formula, system, functional, remark, result
Ru(dmbd)(CO)3 adsorbed on Ru(0001) precovered with 7.5 NH per nm², "1.59 nm² cell, dmbd: 2,3-dimethylbutadiene", rev-vdW-DF2, this method missed its lab check on clean surfaces; a ligand is bound by another atom than usual; an adsorbed state may be short-lived, adsorption energy penalty vs. the clean surface (positive = weaker binding) 0.81 eV
H-Si(110) surface with each top Si atom singly terminated, "etch step (*Si)(*SiH)SiF2 + HF(g) + NH3(g) → (*SiH)SiF3 + *SiH + NH3(g) (HF breaking the Si-Si back bond, with NH3 as the proton's relay; once the site has reacted with 1 HF), lateral cell size: 1.25 nm²", HSE06-D3(BJ)//r²SCAN+rVV10 with a ωB97M-V cluster correction, r2SCAN+rVV10 missed its lab check on barriers, "activation barrier (from an intermediate) 0.12 eV; ETS (relative to separated reactants) -0.83 eV; E(TS) − E(adsorbed products) 1.43 eV; ΔE_overall (maximum of later-state minus earlier-state energy, incl. desorption) 0.24 eV"
isolated neutral Au–Hg atom pair, "lowest-lying state found, measured from the free-atom dissociation limit", scalar-relativistic PBE0, not checked against measurements, interatomic potential energy U(r) at r = 0.45 Å 8226.0 eV; interatomic potential energy U(r) at r = 0.5 Å 5713.4 eV; interatomic potential energy U(r) at r = 0.6 Å 2987.9 eV; interatomic potential energy U(r) at r = 0.7 Å 1682.2 eV; interatomic potential energy U(r) at r = 0.8 Å 988.8 eV; interatomic potential energy U(r) at r = 0.9 Å 602.1 eV
Ga-doped polar orthorhombic ZrO2 (Pca2₁) with Ga on 12.5% of cation sites and charge-compensating vacancies on 3.12% of O sites, "film orientation (111), +2% biaxial strain, Zr28Ga4O62 simulation cell, one quasi-random structure", r²SCAN+rVV10, the polar phase is strongly distorted, mean Bader charge on Ga atoms 2.00 e; mean Bader charge on Zr atoms 2.68 e; mean Bader charge on O atoms -1.34 e
SiF2CH3* → SiFCH3* + F* on the Si-terminated TaSi2(10-12) surface, -, harmonic transition-state theory on optB88-vdW//rev-vdW-DF2, the same calculation in rev-vdW-DF2 missed its lab check on barriers; the saddle has no imaginary mode on a rigid slab, log10 kf(200 °C) in s⁻¹ 9.5; log10 kf(300 °C) in s⁻¹ 10.1; log10 kf(400 °C) in s⁻¹ 10.6
HCO* → CH* + O* on the Si-terminated CoSi2(111) surface, -, harmonic transition-state theory on optB88-vdW//rev-vdW-DF2, the same calculation in rev-vdW-DF2 missed its lab check on barriers, "log10 kf(200 °C) in s⁻¹ 3.0; log10 kf(300 °C) in s⁻¹ 4.7; log10 kf(400 °C) in s⁻¹ 5.9; lg(k_rev/s⁻¹) at 300 °C, site-normalised, unit coverages 7.4"
zb-Al0.83Sc0.17N:Ga with Ga on 50% of cation sites, "zero external stress, random alloy modelled by one Ga24Al16Sc8N48 SQS", PBEsol, -, a-axis lattice constant 4.515 angstrom
noncentrosymmetric orthorhombic Pca2₁ polymorph of HfO2, "(001) film at 0% in-plane biaxial strain, single-domain switching, cross-plane oxygen motion through Pbcm", HSE06 on r²SCAN+rVV10 geometries, not checked against measurements, polarization reversal barrier 202.0 meV per formula unit